La5Lu3Si8O28 [P1, No. 1] by SG4 → mean electronic dielectric constant ε∞ 3.590, directionally averaged long-wavelength refractive index 1.895
Nb3Pd2 [I4/mmm], (101) surface, 8.3 Å film by r2SCAN+SOC → WF 4.2 eV
Pt-Ag-Cu compound PtAg2Cu4 [R3m, No. 160], (11-20) surface plane, film 5.4 angstroms in thickness by EAM (force field) → surface energy σ 1.6 J m⁻²
Y-Ti-Ir-Al compound YTiIr2Al [I-4m2, No. 119], (100) surface plane, film 4.0 angstroms in thickness by LDA → WF 3.5 eV
SnSi6C [Cm, No. 8], (010) surface plane, film 9.1 angstroms in thickness by rev-vdW-DF2 (remark: doubtful: it includes the strain energy of another functional's geometry) → surface energy σ 1.1 J m⁻²
barium ytterbium nickel oxide (BaYb2NiO5) [Immm, No. 71], (100) surface plane, film 5.5 angstroms in thickness by r2SCAN (remark: doubtful: the cell isn't fully relaxed) → E_vac − E_CBM 3.9 eV
calcium magnesium ruthenium oxide (CaMgRu2O6) [P312, No. 149] by N12 (remark: not the ground state) → mixing enthalpy with respect to P6322 CaRuO3 and P6322 MgRuO3 16.06 meV atom⁻¹, isotropic Poisson ratio (VRH) 0.311, speed of sound (longitudinal, polycrystalline) 6.227 km s⁻¹, isotropic aggregate VS 3.260 km s⁻¹, Debye temperature derived from elastic moduli 475.6 K
AcHO2 [P21/m, No. 11], (100) surface plane, film 17.3 angstroms in thickness by SevenNet-0 (machine-learned potential) → surface energy σ 0.4 J m⁻²
L21 ZrCo2Al, Ti at the Zr position (TiZr), 1 in every 8 substituted by PBEsol+DMFT → largest long-lived d-shell local moment in the paramagnetic state 0.377 μ_B, maximum instantaneous local moment of a d shell 1.575 μ_B
CaMg8Y3 [P3m1], Ti substituting for Y (next to 3 Ca, 12 Mg and 1 Y), 1 in 9 by optB88-vdW (remark: doubtful: it includes the strain energy of another functional's geometry) → energy of substitution 1.8 eV
Ti-Pd-Ni-Au compound TiPdNiAu, (100)-oriented film, thickness ≈ 8 Å, Ag substituted for the outermost Au by PBEsol → electronic density of states near the Fermi level (within about 0.2 eV) 0.832 states/eV per atom, spin polarization P close to the Fermi level 3.63 %, largest atomic spin magnetic moment 0.268 μ_B
Sc-Pt-In compound ScPtIn2 [I4/mmm, No. 139], (100) surface plane, film 4.5 angstroms in thickness by LDA → WF 4.0 eV
copper aluminum telluride (Cu3AlTe4) [I-42m, No. 121], neutral Cu monovacancy (VCu) (site 1 of 2), supercell size: 32 atoms by r2SCAN-L → electronic density of states near the Fermi level (within about 0.4 eV) 0.633 states/eV per atom
ordered Zr3Mo0.5W1.5 [Amm2, No. 38] by HSE06 → computed bandgap 0.0 eV
Ba-Pd-Ga compound BaPd3Ga2 [P6/mmm, No. 191], Au at the Pd position (AuPd), 1 in every 18 substituted by HSE06 → electronic density of states near the Fermi level (within about 0.4 eV) 0.288 states/eV per atom
barium zinc nitride (Ba2ZnN2) [I4/mmm, No. 139], neutral interstitial Li atom (Li_i), supercell size: 25 atoms by r2SCAN → maximum host-atom displacement 0.266 Å